Calculated properties

cubic Cu2Se (Fm-3m), element: Cu, temperature: 600, vacancies: 0 by PET-MAD corrected by r2SCAN, by classical dynamics → logarithm of the copper tracer diffusion coefficient D* (or its upper limit) in the pristine crystal at 600 K -4.85 log₁₀ of cm²/s, Arrhenius activation energy of copper diffusivity in the pristine bulk crystal from MD simulations using a DFT-corrected machine-learning potential 0.17 eV
LaBiGeO6 (P312, no. 149) by DFT (r2SCAN) → K_0 140 GPa